First-principles data

a free-standing (101) film of 8 cation layers cut from polar orthorhombic (Pca21) HfO2, polar axis c, at -1.5% biaxial strain, with 1 × (OH⁻ added on the positive face and H⁺ added on the negative face) per 35 Å² cell by r²SCAN+rVV10 (remark: not checked against measurements) -> surface energy per unit area (mean of both faces, relative to the equally strained crystal and free H2O at 0 K) 1.50 J/m², energy relative to the bulk monoclinic (P21/c) phase without strain and free H2O at 0 K 478.3 meV per cation, parent-crystal energy at the film's strain, referenced to the bulk monoclinic P21/c phase at zero strain 65.0 meV per cation
the reaction Ta(C2H4)I4* → TaI4* + C2H4* on Al-terminated Al3Ta(110) by harmonic transition-state theory on rev-vdW-DF2 (remark: this method missed its lab check on barriers) -> log10 kf(200 °C) in s⁻¹ 8.8, log10 kf(300 °C) in s⁻¹ 9.6, log10 kf(400 °C) in s⁻¹ 10.1, lg(k_rev/s⁻¹) at 300 °C, site-normalised, unit coverages 2.5
W(110) (clean surface), reaction MoCl5 → MoCl4* + Cl* at a full inhibitor layer of 1-hexyne (bound by BuCCH → C6H9* + ½ H2; 5.4 per nm²), 1.48 nm² cell by rev-vdW-DF2//r²SCAN+rVV10 (remark: not checked against measurements) -> ΔE, separated reactants → adsorbed products 0.22 eV
zb-AlN:Zn,Hf with Zn on 16.7% and Hf on 16.7% of cation sites, stress-free, one quasi-random Al32Zn8Hf8N48 cell by PBEsol (remark: not checked against measurements) -> ΔE relative to wurtzite 28.6 meV per formula unit
a free-standing (001) film of 4 cation layers cut from tetragonal (P42/nmc) Hf0.5Zr0.5O2, indexed on a 3.6 × 3.6 × 5.2 Å cell, Hf and Zr in alternate planes, with 2 H2O taken up on each face per 26 Å² cell by PBEsol on r²SCAN+rVV10 geometries (remark: not checked against measurements; it may have no barrier to the lower form; sensitive to the arrangement of H; only metastable) -> abs. face-to-face vacuum-level offset 0.54 eV
polar o-HfO2 co-doped with cation-site Al (3.12%) and anion-site F (1.56%), stress-free, one quasi-random Hf31AlO63F cell, uniform polarization reversal through the tetragonal structure by r²SCAN (remark: the same calculation in r2SCAN+rVV10 missed its lab check; the tetragonal structure is distorted; real films switch at far lower fields) -> intrinsic Ec from the steepest slope of the path (forward) 19.8 MV/cm, ideal coercive field from the steepest point of the switching energy profile, backward 18.9 MV/cm
interstitial O in amorphous In-Ga oxide (In:Ga = 3:1), mean over 6 sites with 4 In around the defect's anion, Fermi level at the conduction band minimum, against ½O2 by HSE06 (remark: a learned potential made the glass; not checked against measurements, and a related check on crystals missed) -> ΔEf (charge -2) -0.27 eV
initially bare bixbyite Y2O3(111), after adsorbing 3.1 HF per nm², removal of one surface atom as H2O(g), 1.94 nm² cell by HSE06//r²SCAN+rVV10 (remark: not checked against measurements; an upper bound) -> lowest removal energy found among the sites, with any ligands supplied by the surface 1.35 eV
outward diffusion of C at the Si-terminated IrSi(011) surface, axes b < a < c, 1.3 C atoms/nm², from its most stable site 2.15 to 4.3 Å deep to that up to 2.15 Å deep by BEEF-vdW + harmonic transition-state theory on rescaled rev-vdW-DF2 geometries and vibrations (remark: not checked against measurements; a whole plane shifted sideways, so it may depend on the slab's size) -> rate constant at 200 °C expressed as log₁₀(k/s⁻¹) -2.2, rate constant at 300 °C expressed as log₁₀(k/s⁻¹) 0.4, rate constant at 400 °C expressed as log₁₀(k/s⁻¹) 2.3
InF3 surface with (01-12) orientation, reaction In* + 3 F* + 2 PMe3(g) → In vacancy + InF3(PMe3)2(g) at a top In atom (originally bonded to 6 F), 1.17 nm² cell by HSE06-D3(BJ)//r²SCAN+rVV10 (remark: not checked against measurements) -> overall energy of reaction per atom etched 2.10 eV
amorphous In-Ga mixed oxide with a molar In-to-Ga ratio of 1:1, O atom (bonded to 1 In and 2 Ga; 2.96 Å from the defect) at an O vacancy (charge 0; the missing O was bonded to 3 Ga; nearest metals Ga at 1.5 Å, Ga at 1.7 Å, Ga at 2.5 Å, In at 3.0 Å and Ga at 3.3 Å) by HSE06 on r²SCAN geometries (remark: such values missed their lab check; a learned potential made the glass) -> oxygen-17 quadrupolar coupling C_Q 6.01 MHz
N,N'-dimethylacetamidine adsorbed on bare Cu(111), coverage 1.14 per nm², intact by r²SCAN+rVV10 -> net atoms-in-molecules (Bader) charge on the adsorbate 0.04 e, change in work function on adsorption (ΔΦ) -1.71 eV
N on O's site in amorphous InGaZnO4 of low density (4.75 g/cm³), at an O site originally bonded to Ga at 1.82 Å, In at 2.06 Å, In at 2.11 Å by r²SCAN (remark: a learned potential made the glass; not checked against measurements, and a related check on crystals missed; one site in one model) -> ΔE_rxn of O vacancy filling (½N2 reference, charge 0 → -1, EF = EC, negative when favored) 1.09 eV, ΔE_rxn of O vacancy filling (½N2 reference, charge +2 → -1, EF = EC, negative when favored) 0.89 eV
gas-phase dissociative ionization e⁻ + Ge(NHMe)(NEtMe) → Ge(NHMe) + NEtMe⁺ (rearranged) + 2 e⁻ by r²SCAN-D4//ωB97X-D3(BJ) (remark: not checked against measurements) -> thermochemical reaction threshold ΔE(0 K) 8.19 eV
amorphous Si3N4, surface groups: 4.3 NH2/nm² + 4.3 NH/nm², reaction N-H* + Ru(EtCp)2 → N-Ru(EtCp)* + EtCpH (Ru(EtCp)2 = bis(ethylcyclopentadienyl)ruthenium) at a full inhibitor layer of methanesulfonic acid (bound by MeSO3H + NH2* → CH3SO3* + NH3; 3.4 per nm²), 1.16 nm² cell by r²SCAN+rVV10 (remark: not checked against measurements; its edge-sharing tetrahedra may be unusually reactive; one patch of a glass that a learned potential made; the slab has a lower form) -> ΔE, separated reactants → adsorbed products 2.79 eV, reaction energy including product desorption, relative to the separated reactants 3.14 eV
amorphous multicomponent oxide with In, Ga and Zn cations in a mole ratio of 10:1:1, O atom (neighbours Ga at 1.93 Å (which has 5 O), In at 2.09 Å (5 O), In at 2.13 Å (4 O), In at 2.50 Å (7 O)), defect-free, quenched sample 3 by LAK ΔSCF on r²SCAN geometries (remark: not checked against measurements; a learned potential made the glass) -> ΔBE(O 1s) relative to the O mean in the defect-free film 0.17 eV
ZrO2 in the antipolar Pbca structure with a cation-site Ti doping level of 6.25%, clamped to the polar phase's (001) plane at 0% biaxial strain, in its own lowest orientation, one quasi-random Zr30Ti2O64 cell by r²SCAN+rVV10 -> volume per cation site 33.24 Å3, σin-plane, mean (+ tensile, − compressive) -0.2 GPa
an isolated pair of neutral Ca atoms, lowest electronic state found, relative to the separate atoms by scalar-relativistic LDA (remark: not checked against measurements) -> interaction energy ΔE_int at 1.1 Å 62.04 eV, interaction energy ΔE_int at 1.2 Å 43.06 eV, interaction energy ΔE_int at 1.3 Å 30.18 eV, interaction energy ΔE_int at 1.4 Å 21.22 eV, interaction energy ΔE_int at 1.5 Å 14.96 eV, interaction energy ΔE_int at 1.6 Å 10.62 eV
bare TiN(100) surface, RuO4 adsorbed on a full inhibitor layer of CF3COOH (bound by CF3COOH → C2O2F3* + ½ H2; 5.6 per nm²), 1.78 nm² cell by r²SCAN+rVV10 (remark: not checked against measurements; its electronic state is in doubt) -> molecular adsorption energy (negative if bound) -0.29 eV
amorphous In-Zn oxide (In:Zn = 1:1), O atom (of a hydroxyl; neighbours In at 2.15 Å (which has 6 O), In at 2.16 Å (5 O), In at 2.64 Å (6 O); H at 0.970 Å; 0.97 Å from the defect) at interstitial H (charge +1; as a hydroxyl; nearest metals In at 2.5 Å, In at 2.6 Å, In at 2.9 Å, In at 3.2 Å and Zn at 3.2 Å), 1 eV broadening, energy scale calibrated to ZnO's measured peak by LAK with a full core hole on r²SCAN geometries (remark: not checked against measurements; a learned potential made the glass; includes a lasting rearrangement of the glass) -> O K-edge absorption cross section at the 1st of 2 peaks 1.72 Mb, maximum cross-section σ_max of O K-edge absorption peak 2 of 2 0.68 Mb
monoclinic ZrO2 in P21/c, Cu on Zr's site, charge -2, spin 1/2, about C1 symmetry, nucleus: O with 1 Cu at 1.91 Å and 2 Zr at 1.99 to 2.11 Å, 1.91 Å from the atom with the most spin by r²SCAN on HSE06 geometries -> eQV_zz/h at the ¹⁷O nucleus -2.74 MHz, integrated spin magnetization in the atom's Voronoi volume 0.072 electrons
gas-phase reaction MoBr3 → MoBr2 + Br by a collision-limit estimate on CCSD(T)//PBE0-D3(BJ) with Lindemann falloff (remark: not checked against measurements) -> lg(k_upper / s⁻¹) at 300 °C, 100 Pa of N2 -15.7
anatase TiO2 with 2 Al for Ti and 2 F for O in 8 formula units, lowest arrangement found, stress-free, space group P2221 by r²SCAN+rVV10 (remark: not checked against measurements) -> average Ti bond length 1.933 Å, ECoN(Ti) 5.7, average Al bond length 1.868 Å, ECoN(Al) 5.8
(Mg, Mo) co-doped layered hexagonal AlN with 25% Mg and 8.33% Mo on the cation sites, layers held flat, stress-free, one quasi-random Al32Mg12Mo4N48 cell by r²SCAN+rVV10 -> mean atomic charge of Al from Bader analysis 2.52 e, mean atomic charge of Mo from Bader analysis 2.23 e, mean atomic charge of Mg from Bader analysis 1.71 e, mean atomic charge of N from Bader analysis -2.29 e